Simulation summary

Q: What does the study of a defect (r²SCAN+rVV10, against HSE06's band edges) give for a F interstitial in Ag2HgGeTeS3 [Cm]?
A: The defect formation energy at mid-gap under the most favorable growth conditions is 0.86 eV and the formation energy of the interstitial with the Fermi level at midgap, referenced to the pure element is -2.27 eV.

Q: What does r²SCAN+rVV10 give for cobalt dititanate [Cmcm]?
A: The bulk modulus K is 193 GPa.

Task: estimate the DFT (r2SCAN) result for Rh6In5Ga [Cmmm].
Answer: volume 16.0 A^3/atom

Task: estimate the hybrid DFT (HSE06) result for Sr3Ta2O8 [C2/c].
Answer: enthalpy of formation -3.07 eV per atom